Calculated properties

cubic AlSc in Pm-3m, Nb diffusion via vacancies, on Al's site, paired with a vacancy of Al by r²SCAN (remark: not checked against measurements; the whole cell distorts, so it may depend on the cell's size; an upper bound; activation energies built on it missed their lab check) -> activation energy for migration in three dimensions 2.93 eV, E_saddle,max (solute hops) − E_min (solute–vacancy pair) 2.34 eV
hexagonal NNb in P-6m2, interstitial Ni (Ni_i) diffusion by r²SCAN (remark: not checked against measurements) -> migration energy in the (001) plane 4.03 eV, upper bound on the migration barrier for three-dimensional diffusion 4.04 eV, solution energy at the highest saddle point, relative to bulk Ni 9.92 eV
cubic Ag in Fm-3m, Fe diffusion via vacancies, on Ag's site, paired with a vacancy of Ag by r²SCAN (remark: not checked against measurements) -> activation energy for migration in three dimensions 0.69 eV, E_saddle,max (solute hops) − E_min (solute–vacancy pair) 0.69 eV, vacancy–solute binding energy, positive for attraction 0.00 eV
diffusion of the interstitial Al in bulk WC-type TaN by r²SCAN (remark: not checked against measurements) -> migration activation energy 2.73 eV
cubic Ni3Si in Pm-3m, Y diffusion via vacancies, on Ni's site, paired with a vacancy of Ni by r²SCAN (remark: not checked against measurements; activation energies built on it missed their lab check) -> activation energy for migration in three dimensions 2.16 eV, E_saddle,max (solute hops) − E_min (solute–vacancy pair) 2.16 eV
diffusion of the pair of substitutional Sn and a vacancy on Cu sites along the (211) twin boundary in θ-CuAl2 by PBEsol (remark: not checked against measurements; the defect's lowest form includes an antisite, and might come apart; a path might leave an antisite behind; a lower path may exist) -> Em along [01-1] 1.65 eV, migration energy in the plane, orthogonal to [01-1] 1.65 eV, lowest activation energy for migration along the boundary minus that in the bulk 0.20 eV, migration barrier in the easiest direction minus the bulk's, plus the segregation energy -0.41 eV
rutile GeO2 in P42/mnm, interstitial S (S_i) diffusion, path: the lowest for long-range travel along one line, charge 0 by HSE06 (remark: not checked against measurements) -> migration barrier Em 0.79 eV
cubic Al in Fm-3m, Hf diffusion via vacancies, on Al's site, paired with a vacancy of Al by optB86b-vdW on r2SCAN geometries (remark: not checked against measurements) -> activation energy for migration in three dimensions 1.38 eV, E_saddle,max (solute hops) − E_min (solute–vacancy pair) 1.38 eV, vacancy–solute binding energy, positive for attraction 0.09 eV
hexagonal C2SiTi3 in P63/mmc, In diffusion via vacancies, on Si's site, paired with a vacancy of Si by PBEsol on r2SCAN geometries (remark: not checked against measurements; activation energies built on it missed their lab check) -> migration energy in the (001) plane 0.93 eV, E_saddle,max (solute hops) − E_min (solute–vacancy pair) 0.93 eV
Ta4N3 in I4/mmm, Mn migration by the interstitial mechanism, vacancy-ordered rock-salt structure by PBEsol on r2SCAN geometries (remark: not checked against measurements; a lower path may be missing) -> activation energy for migration in three dimensions 2.62 eV, solution energy at the highest saddle point, relative to bulk Mn 7.17 eV
RuSi in Pm-3m, Cr migration by the vacancy mechanism, on Si's site, paired with a vacancy of Si by RPBE on r2SCAN geometries (remark: not checked against measurements; activation energies built on it missed their lab check) -> activation energy for migration in three dimensions 3.54 eV, E_saddle,max (solute hops) − E_min (solute–vacancy pair) 3.54 eV
Ta2C in P-3m1, Pd migration by the vacancy mechanism, on Ta's site, paired with a vacancy of Ta by optB86b-vdW on r2SCAN geometries (remark: not checked against measurements; activation energies built on it missed their lab check) -> migration energy in the (001) plane 2.98 eV, upper bound on the migration barrier for three-dimensional diffusion 4.82 eV, E_saddle,max (solute hops) − E_min (solute–vacancy pair) 2.48 eV
trigonal Al3Ni2 in P-3m1, Nb diffusion via vacancies, on Ni's site, paired with a vacancy of Ni by PBEsol on r2SCAN geometries (remark: not checked against measurements; an upper bound; activation energies built on it missed their lab check) -> migration energy in the (001) plane 2.30 eV, upper bound on the migration barrier for three-dimensional diffusion 2.77 eV, E_saddle,max (solute hops) − E_min (solute–vacancy pair) 2.06 eV
RhSi in Pnma, Re migration by the interstitial mechanism, axes b < a < c by r²SCAN (remark: not checked against measurements) -> Em along [010] 1.39 eV, migration energy in the (001) plane 2.38 eV, activation energy for migration in three dimensions 2.46 eV, solution energy at the highest saddle point, relative to bulk Re 5.44 eV, energy of the true interstitial relative to the lowest-energy configuration, in which it occupies a host site 0.40 eV, Em for the direct interstitial mechanism, solute never residing on a host site 0.99 eV
diffusion of the interstitial O along the Σ3 (112)[1-10] symmetric tilt grain boundary in fluorite CoSi2 by r²SCAN (remark: not checked against measurements) -> Em along [1-10] 0.70 eV, Em along [11-1] 2.06 eV, lowest activation energy for migration along the boundary minus that in the bulk -0.45 eV, migration barrier in the easiest direction minus the bulk's, plus the segregation energy -1.73 eV
hexagonal CW in P-6m2, In diffusion via vacancies, on C's site, paired with a vacancy of C by RPBE on r2SCAN geometries (remark: not checked against measurements; an upper bound; activation energies built on it missed their lab check) -> migration energy in the (001) plane 3.10 eV, upper bound on the migration barrier for three-dimensional diffusion 4.79 eV, E_saddle,max (solute hops) − E_min (solute–vacancy pair) 2.21 eV
vacancy-mediated diffusion of substitutional Cu paired with a vacancy on the Al sublattice along the Σ3 (111)[1-10] symmetric tilt boundary of CsCl-type IrAl by RPBE (remark: not checked against measurements) -> Em along [1-10] 1.02 eV, Em along [11-2] 1.02 eV, lowest activation energy for migration along the boundary minus that in the bulk -1.28 eV, migration barrier in the easiest direction minus the bulk's, plus the segregation energy 1.00 eV
tetragonal NTi2 in P42/mnm, interstitial Cd (Cd_i) diffusion by optB86b-vdW on r2SCAN geometries (remark: not checked against measurements) -> Em along [001] 0.31 eV, activation energy for migration in three dimensions 2.30 eV, solution energy at the highest saddle point, relative to bulk Cd 6.29 eV
diffusion of the N self-interstitial along the Σ5 (210)[001] symmetric tilt grain boundary in rock-salt TiN by PBEsol (remark: not checked against measurements) -> Em along [001] 0.31 eV, Em along [1-20] 1.39 eV, lowest activation energy for migration along the boundary minus that in the bulk -0.46 eV, migration barrier in the easiest direction minus the bulk's, plus the segregation energy -4.31 eV
zinc blende GaP, interstitial Ni (Ni_i) diffusion, path: the lowest for long-range travel, charge 0 by r²SCAN (remark: not checked against measurements) -> migration barrier Em 0.66 eV, volume of migration, defined as +∂Em/∂p -1.2 Å³, strain derivative of the migration barrier for biaxial strain in the (001) plane (tensile positive), minimum over orientations 5 meV/%, biaxial strain sensitivity of the activation energy for migration, (001) plane, tension positive, signed maximum over orientations 12 meV/%, lowest (signed) strain coefficient of the migration energy among orientations, under uniaxial tension along [110] -14 meV/%, highest change in migration barrier per unit tensile strain over all orientations, uniaxial stress along [110] 25 meV/%
diffusion of the pair of substitutional W and a vacancy on Al sites in bulk L12 Al3Sc by r²SCAN (remark: not checked against measurements) -> migration activation energy 2.34 eV
tetragonal Al3Ru2 in I4/mmm, Na diffusion via vacancies, on Al's site, paired with a vacancy of Al by optB86b-vdW on r2SCAN geometries (remark: not checked against measurements; an upper bound; activation energies built on it missed their lab check) -> migration energy in the (001) plane 1.18 eV, upper bound on the migration barrier for three-dimensional diffusion 3.40 eV, E_saddle,max (solute hops) − E_min (solute–vacancy pair) 0.24 eV
IrSi in Pnma, In migration by the vacancy mechanism, on Si's site, paired with a vacancy of Si, axes b < a < c by optB86b-vdW on r2SCAN geometries (remark: not checked against measurements; an upper bound; activation energies built on it missed their lab check) -> Em along [010] 1.45 eV, upper estimate of the hopping barrier for two-dimensional migration within the (001) plane 2.33 eV, upper bound on the migration barrier for three-dimensional diffusion 2.47 eV, E_saddle,max (solute hops) − E_min (solute–vacancy pair) 0.62 eV
hexagonal B2Nb in P6/mmm, Ag diffusion via vacancies, on Nb's site, paired with a vacancy of Nb by optB86b-vdW on r2SCAN geometries (remark: not checked against measurements; an upper bound; activation energies built on it missed their lab check) -> migration energy in the (001) plane 5.39 eV, upper bound on the migration barrier for three-dimensional diffusion 7.99 eV, E_saddle,max (solute hops) − E_min (solute–vacancy pair) 0.36 eV